DFT results

We ran DFT (PBEsol) on As4In4MgSe4Zn3 (R3m) and found that its mixing energy relative to ZnInAsSe and MgInAsSe in the R3m structure is 2.004 meV atom⁻¹.